Computed values

According to TM, In3Au2SbP4 [Cm] (remark: doubtful: it includes the strain energy of another functional's geometry) has a ΔH_mix relative to In3Au2Sb5 (C2/m) and In3Au2P5 (C2/m) of 8.508 meV/atom.